{"compound": "hydroxylated α-cristobalite SiO2(101) (single silanols, 4.9 OH/nm²)", "system": "band of the Hf-O stretch of OH bonded to Hf (one mode per cell) at the reacting site before the step Hf-O-H* + Hf(NMe2)4 → Hf-O-Hf(NMe2)3* + HNMe2 (earlier: HfCl4 binds at O-H and loses Cl as HCl, then H2O replaces the grafted group's Cl with OH, releasing HCl (three times)), cell covering 1.6 square nanometres", "method": "rev-vdW-DF2", "bond length averaged over the stretching bonds [Å]": 1.925}
{"compound": "Al(CH3)2Cl2 + NiCl → Al(CH3)Cl2 + Ni(CH3)Cl reaction with all species adsorbed on Al-terminated Ni2Al3(10-11)", "method": "harmonic transition-state theory on r2SCAN+rVV10//rev-vdW-DF2", "remark": "the same calculation in rev-vdW-DF2 missed its lab check on barriers; the saddle is only one stage's, and another may be higher; DFT didn't follow the whole path", "log10 of the forward reaction rate per site in s⁻¹ at unit coverages and 200 °C": 8.8, "log10 of the forward reaction rate per site in s⁻¹ at unit coverages and 300 °C": 9.4, "log10 of the forward reaction rate per site in s⁻¹ at unit coverages and 400 °C": 9.8, "log10 of the reverse rate constant in s⁻¹ at 300 °C, per site at unit coverages": 5.8}
{"compound": "an O vacancy with added Se near the interface of amorphous SiO2 on amorphous InGaZnO4", "system": "1.3 Å into the amorphous InGaZnO4 from interface 1", "method": "TASK", "remark": "one site in one model; shallow levels aren't counted; the passivant doesn't stay bonded at the defect; includes a wider rearrangement of the stack; a more oxidized form may be more stable", "thermodynamically stable charge state with E_F at the valence band maximum of amorphous InGaZnO4 [e]": 6, "stable charge state with the Fermi level at the conduction band minimum of a-InGaZnO4 [e]": 0.00}
{"compound": "Ga vacancy with added H near the interface of amorphous SiO2 on β-Ga2O3(-201)", "system": "site 2.5 Å deep in the β-Ga2O3 layer from interface 1", "method": "TASK", "remark": "one site in one model; a metastable level in HSE06; the same calculation in HSE06 missed its lab check", "defect transition energy (-1/-2) measured upward from the top of the β-Ga2O3 valence band [eV]": 1.17}
{"compound": "pristine W(110)", "system": "Mo atom (bonded to 8 C, and to 4 W of the surface) of intact adsorbed Mo(C6H6)2, adsorbed at a surface density of 0.88 × 10¹⁴ per cm²", "method": "PBEsol ΔSCF on r2SCAN+rVV10 geometries", "remark": "its lab check passed, but had no case like this; partly dissociated, with a bond stretched by over 18%; its calibration, in a metal, may not carry over; less sure for a transition metal in a compound", "binding energy of the Mo 3d5/2 photoemission line (zero at the Fermi level, calibrated using one measured line) [eV]": 227.80}
{"compound": "BaTiO3-based perovskite alloy with 1 Nb on the Ti sublattice and 1 N on the O sublattice per 8 formula units", "system": "single-domain Cm phase, lowest-energy configuration sampled, clamped at its stress-free lattice, 0 K, pseudocubic axes ordered a ≤ b ≤ c", "method": "r2SCAN+rVV10 with PBEsol's Born charges and ε∞", "remark": "this method missed its lab check; the cell is polar, so this may be a frozen ferroelectric's response", "smallest eigenvalue of the static dielectric tensor": 24.8, "principal static dielectric constant ε_2 (ε_1 ≤ ε_2 ≤ ε_3)": 55.3, "static dielectric constant κ along the highest-permittivity principal axis": 70.7}
{"compound": "interstitial Rh in amorphous HfAl2O5", "system": "total cell charge -1, mean over cells of the lowest-energy site", "method": "r2SCAN meta-GGA", "remark": "this method missed its lab check; a learned potential made the glass", "minimum interatomic distance to Rh [Å]": 2.08}
{"compound": "interstitial Rh in amorphous Zn2SiO4", "system": "charge q = +1, average of all cells", "method": "r2SCAN meta-GGA", "remark": "a learned potential made the glass", "q_Bader(Rh) at the starting point of migration [e]": 0.58, "M_tot at the migration IS [μ_B]": 0.0, "distance from Rh to its nearest atom at the start of migration [Å]": 2.05, "strain energy of the glass in the initial state of migration [eV]": 2.15}